hybrid DFT (HSE06) gives the (10-10) facet of Ag3 Sc1 Zn2 (space group P63/mmc) (3.9 Å film) (remark: doubtful: it includes the strain energy of another functional's geometry) a surface energy per unit area of 1.04 J/m².
hybrid DFT (HSE06) gives the (101) facet of Au4 Hf1 V1 (space group P4/mmm) (12.8 Å film) an E_vac − E_F of 4.71 eV.